When indium vacancy near the interface of (110)-oriented In0.5Ga0.5As with Al2O3 (7.0 Å toward the In0.5Ga0.5As interior from interface 2, at the lower (110) face of In0.5Ga0.5As against Al2O3, 4 As neighbour shell) is calculated with TASK (remark: one site in one model; a metastable level in HSE06; the same calculation in HSE06 missed its lab check), the trap energy ET − EV for the 0/-1 transition, with respect to the In0.5Ga0.5As valence band is 0.18 eV and the trap energy ET − EV for the -1/-2 transition, with respect to the In0.5Ga0.5As valence band is 0.14 eV.